Simulation summary

dissociation of WFCl2⁻ into WFCl⁻ and Cl in the gas phase
functional: ωB97M-V//ωB97X-D3(BJ)
remark: not checked against measurements; a ground state's spin is unsure
dissociation energy at 0 K: 4.02 eV

reaction BH2(PH3)⁺(g) → BH(PH3)⁺(g) + H(g)
functional: ωB97M-V//ωB97X-D3(BJ)
remark: not checked against measurements
dissociation energy at 0 K: 4.58 eV

dissociation of gaseous Zn(OH)2⁻ into Zn(OH)⁻ and OH
functional: ωB97M-V//ωB97X-D3(BJ)
remark: not checked against measurements
dissociation energy at 0 K: 2.83 eV

the gas-phase dissociation SiCl3(OCH2CF3)⁻ → SiCl2(OCH2CF3) + Cl⁻
functional: ωB97M-V//ωB97X-D3(BJ)
remark: not checked against measurements
dissociation energy at 0 K: 1.95 eV

Cl⁻ formation from gas-phase ReOCl⁻ by neutral loss of ReO
functional: ωB97M-V//ωB97X-D3(BJ)
remark: not checked against measurements; a ground state's spin is unsure; lacks the spin-orbit correction
dissociation energy at 0 K: 3.06 eV

gas-phase SH elimination from La(SH)⁺ leaving bare La⁺
functional: ωB97M-V//ωB97X-D3(BJ)
remark: not checked against measurements; an atom's spin-orbit lowering may be too small
dissociation energy at 0 K: 3.68 eV

the gas-phase dissociation NHSiMe3⁻ → (CH3)2SiNH + CH3⁻, parent molecule: trimethylsilylaminyl radical
functional: ωB97M-V//ωB97X-D3(BJ)
remark: not checked against measurements
dissociation energy at 0 K: 3.54 eV

gas-phase dissociation GaMe2(CF3)⁻ → GaMe2⁻ + CF3
functional: ωB97M-V//ωB97X-D3(BJ)
remark: not checked against measurements
dissociation energy at 0 K: 2.95 eV

dissociation of RhF2(NH2)⁻ into RhF(NH2)⁻ and F in the gas phase
functional: ωB97M-V//ωB97X-D3(BJ)
remark: not checked against measurements
dissociation energy at 0 K: 4.16 eV

reaction MoO2Br⁺(g) → MoO2⁺(g) + Br(g)
functional: ωB97M-V//ωB97X-D3(BJ)
remark: not checked against measurements
dissociation energy at 0 K: 3.14 eV

gas-phase dissociation GeCpMe3⁺ → GeCpMe2⁺ + CH3
functional: ωB97M-V//ωB97X-D3(BJ)
remark: not checked against measurements
dissociation energy at 0 K: 1.52 eV

gas-phase dissociation MgCl(NHMe)⁻ → MgCl⁻ + NHMe
functional: ωB97M-V//ωB97X-D3(BJ)
remark: not checked against measurements
dissociation energy at 0 K: 2.12 eV

dissociation of gaseous YCl3(AsH3)⁻ into YCl3⁻ and AsH3
functional: ωB97M-V//ωB97X-D3(BJ)
remark: not checked against measurements
dissociation energy at 0 K: 0.21 eV

gas-phase dissociation Si(OMe)3(OiPr)⁺ → Si(OMe)3 + OiPr⁺ (rearranged)
functional: ωB97M-V//ωB97X-D3(BJ)
remark: not checked against measurements
dissociation energy at 0 K: 1.73 eV

I⁻ formation from gas-phase IrI4⁻ by neutral loss of IrI3
functional: ωB97M-V//ωB97X-D3(BJ)
remark: not checked against measurements; a ground state's spin is unsure
dissociation energy at 0 K: 2.91 eV

gas-phase dissociation nBuOH⁺ (rearranged) → CH2CH2OH⁺ (rearranged) + C2H5, parent molecule: 1-butanol
functional: ωB97M-V//ωB97X-D3(BJ)
remark: not checked against measurements
dissociation energy at 0 K: 0.61 eV

gas-phase dissociation Cu(OH)(Me-amd)⁻ (rearranged) → Cu(Me-amd) + OH⁻, Me-amd: N,N'-dimethylacetamidinato
functional: ωB97M-V//ωB97X-D3(BJ)
remark: not checked against measurements; the double hybrid and the other functionals disagree
dissociation energy at 0 K: 3.56 eV

the gas-phase dissociation VOCl⁺ → VCl + O⁺
functional: ωB97M-V//ωB97X-D3(BJ)
remark: not checked against measurements
dissociation energy at 0 K: 11.18 eV

Br⁻ formation from gas-phase MoOClBr⁻ by neutral loss of MoOCl
functional: ωB97M-V//ωB97X-D3(BJ)
remark: not checked against measurements
dissociation energy at 0 K: 2.74 eV

F⁻ formation from gas-phase C2F3Br⁻ by neutral loss of CF2CBr, parent molecule: bromotrifluoroethylene
functional: ωB97M-V//ωB97X-D3(BJ)
remark: not checked against measurements
dissociation energy at 0 K: 2.36 eV

the gas-phase dissociation TeCl(NEtMe)⁻ → TeCl⁻ + NEtMe
functional: ωB97M-V//ωB97X-D3(BJ)
remark: not checked against measurements
dissociation energy at 0 K: 1.10 eV

the gas-phase dissociation Hf(EtCp)(NMe2)2⁺ (rearranged) → Hf(NMe2)2⁺ + EtCp
functional: ωB97M-V//ωB97X-D3(BJ)
remark: not checked against measurements
dissociation energy at 0 K: 5.18 eV

the gas-phase dissociation Nb(NtBu)Cl2⁻ → Nb(NtBu)Cl + Cl⁻
functional: ωB97M-V//ωB97X-D3(BJ)
remark: not checked against measurements; a ground state's spin is unsure
dissociation energy at 0 K: 3.07 eV

the gas-phase dissociation CClBr2I⁺ (rearranged) → CClBr2⁺ + I
functional: ωB97M-V//ωB97X-D3(BJ)
remark: not checked against measurements; the ion is at best metastable
dissociation energy at 0 K: -0.11 eV